RuO4 on fully dehydroxylated α-quartz SiO2(0001), closed by siloxane bridges, molecularly adsorbed at 0.70 per nm²; rev-vdW-DF2//r2SCAN+rVV10 (remark: not checked against measurements); adsorption energy E_ads (negative = exothermic) -0.26 eV